Crystal & Space group & Case & Theory & ⟨d$_{NN}$⟩ [Å] & Slab thickness between the outermost nuclei [Å] & Closest atom–atom distance [Å] \\
\hline
HfTaSi2 & R-3m & (11-20) surface, 5.5 Å film & DFT-PBEsol & 2.516 & 4.055 & 2.435 \\